Task: estimate the HSE06 on r2SCAN+rVV10 geometries result for zinc blende Al0.67Sc0.33N with Ca on 8.33% of the cation sites and O on 8.33% of the anion sites (stress-free, one quasi-random Al28Sc16Ca4N44O4 cell) (remark: not checked against measurements).
Answer: energy relative to the wurtzite phase 142.8 meV per formula unit

Task: estimate the optB88-vdW//r2SCAN+rVV10 result for the reaction Ru(C6H6)(chd) → Ru(chd)* + C6H6* (Ru(C6H6)(chd) = (benzene)(1,3-cyclohexadiene)ruthenium) at a full inhibitor layer of acetic acid (bound by AcOH → C2H3O2* + ½ H2; 7.6 per nm²) on clean Ru(0001) surface (1.57 nm² cell) (remark: not checked against measurements; a structure isn't fully relaxed; a surface atom is drawn up, over an unknown barrier; the top may be a constrained point on the way into the layer).
Answer: transition-state energy (relative to the separated reactants) 5.35 eV and shift of the transition-state energy by the inhibitor (inhibited less uninhibited surface, each at its best site) 7.74 eV